Computed values

With r²SCAN+rVV10, we obtain for R-3m NaInSe2(10-14) on P31c Si3N4(10-10) a work of separation per unit area of 1.23 J m⁻², a shortest interatomic distance across the interface of 2.11 Å and an interface dipole of -0.627 eV. With r²SCAN+rVV10, we obtain for Pnma Sr2Si(001) on Pna21 CdP2(100) a work of separation per unit area of 1.08 J m⁻², a shortest interatomic distance across the interface of 2.58 Å and an interface dipole of -1.52 eV. Calculations on orthorhombic V3B4(001)/rhombohedral RbLuS2(10-14) with r²SCAN+rVV10 (remark: this method failed a lab check: work of separation) yield a work of separation per unit area of 1.34 J m⁻². Calculations on orthorhombic BaTiO3(010)/tetragonal CuBSe2(101) with r²SCAN+rVV10 yield a work of separation per unit area of 1.01 J m⁻², a shortest interatomic distance across the interface of 1.33 Å and an interface dipole of -1.46 eV. Calculations on P4/mbm V3B2(100) on R3m InGaZnO4(11-20) with r²SCAN+rVV10 (remark: this method failed a lab check: work of separation) yield a work of separation per unit area of 3.41 J m⁻². Calculations on cubic ZrN(100)/tetragonal MgF2(100) with r²SCAN+rVV10 (remark: this method failed a lab check: work of separation) yield a work of separation per unit area of 0.598 J m⁻². Calculations on hexagonal WC(10-10)/cubic Sc3InN(100) with r²SCAN+rVV10 yield a work of separation per unit area of 3.74 J m⁻², a shortest interatomic distance across the interface of 2.27 Å and a contact potential difference Φ(WC) − Φ(Sc3InN) of 2.15 eV. Calculations on monoclinic Al2O3(100)/orthorhombic RuAs2(010) with r²SCAN+rVV10 yield a work of separation per unit area of 0.612 J m⁻², a shortest interatomic distance across the interface of 2.73 Å and an interface dipole of 0.889 eV. With r²SCAN+rVV10, we obtain for monoclinic In2Ge2O7(010)/tetragonal SnO2(110) a work of separation per unit area of 1.10 J m⁻², a shortest interatomic distance across the interface of 2.03 Å and an interface dipole of -0.623 eV. Calculations on cubic Pt(111)/trigonal Ge2As2Te5(0001) with r²SCAN+rVV10 (remark: this method failed a lab check: work of separation) yield a work of separation per unit area of 1.73 J m⁻². Calculations on C2/m Zn2V2O7(021) on Fd-3m Si(110) with r²SCAN+rVV10 yield a work of separation per unit area of 1.96 J m⁻², a shortest interatomic distance across the interface of 1.68 Å and an interface dipole of 0.797 eV. With r²SCAN+rVV10, we obtain for Fm-3m Co2FeAl(111) on I4/mmm WSi2(110) a work of separation per unit area of 4.51 J m⁻², a shortest interatomic distance across the interface of 2.19 Å and a contact potential difference Φ(Co2FeAl) − Φ(WSi2) of -0.345 eV. With r²SCAN+rVV10, we obtain for Pnnm InS(100) on F-43m GaP(110) a work of separation per unit area of 0.635 J m⁻², a shortest interatomic distance across the interface of 2.30 Å and an interface dipole of 0.227 eV. With r²SCAN+rVV10, we obtain for rhombohedral Bi(0001)/hexagonal Ta3AlC2(0001) a work of separation per unit area of 1.74 J m⁻², a shortest interatomic distance across the interface of 2.77 Å and a contact potential difference Φ(Bi) − Φ(Ta3AlC2) of -0.813 eV. Calculations on P-3m1 HfS2(0001) on R-3m TlSbTe2(11-20) with r²SCAN+rVV10 yield a work of separation per unit area of 0.293 J m⁻², a shortest interatomic distance across the interface of 3.13 Å and an interface dipole of 0.772 eV. Calculations on P21/c La2Si2O7(001) on Cmcm TlI(111) with r²SCAN+rVV10 yield a work of separation per unit area of 0.542 J m⁻², a shortest interatomic distance across the interface of 2.49 Å and an interface dipole of 0.483 eV. With r²SCAN+rVV10, we obtain for Fm-3m Rh(110) on P4/mmm MnPt(110) a work of separation per unit area of 3.80 J m⁻², a shortest interatomic distance across the interface of 2.34 Å and a contact potential difference Φ(Rh) − Φ(MnPt) of 0.0382 eV. Calculations on cubic AlP(100)/TiO2(112) [I41/amd] with r²SCAN+rVV10 yield a work of separation per unit area of 2.09 J m⁻², a shortest interatomic distance across the interface of 1.80 Å and an interface dipole of 1.02 eV. Calculations on monoclinic LaNbO4(110)/cubic Ge(111), fit 2 with r²SCAN+rVV10 yield a work of separation per unit area of 0.890 J m⁻², a shortest interatomic distance across the interface of 1.87 Å and an interface dipole of -1.94 eV. Calculations on Sn(100) in contact with Ta2C(01−11) with r²SCAN+rVV10 yield an interface separation energy of 2.33 J m⁻², a work of adhesion (limited to the metal's work of cohesion) of 1.19 J m⁻², a Young–Dupré contact angle of 0 degrees and a vertical distance across the interface of 2.46 Å. Calculations on rhombohedral MoS2(0001)/trigonal Si3N4(10-10) with r²SCAN+rVV10 yield a work of separation per unit area of 0.662 J m⁻², a shortest interatomic distance across the interface of 2.31 Å and an interface dipole of -0.930 eV. With r²SCAN+rVV10, we obtain for R-3 ZnPtF6(01-12) on P63/mmc BaNiO3(10-10) a work of separation per unit area of 0.640 J m⁻², a shortest interatomic distance across the interface of 2.82 Å and an interface dipole of 2.52 eV. With r²SCAN+rVV10, we obtain for cubic BaZrO3(110)/tetragonal CdGeAs2(101) a work of separation per unit area of 0.663 J m⁻², a shortest interatomic distance across the interface of 2.19 Å and an interface dipole of -0.574 eV. Calculations on I-42d CdSnP2(110) on R-3m RbNdSe2(10-11) with r²SCAN+rVV10 yield a work of separation per unit area of 0.431 J m⁻², a shortest interatomic distance across the interface of 2.62 Å and an interface dipole of 1.83 eV.